CsKCdPb (#40) by DFT-PBEsol → unit cell dimension a 6.719 Å, unit cell dimension b 8.707 Å, c-axis lattice parameter 11.43 Å, theoretical density 4.883 g/cm3, average nearest-neighbor distance 3.339 Å